First-principles data

crystal	space group	theory	mixing energy relative to Al4TeSeS2 and Ga4TeSeS2 in the Pm structure [meV per atom]
Al3Ga5Te2Se2S4	P1, triclinic	DFT-PBE	-20.93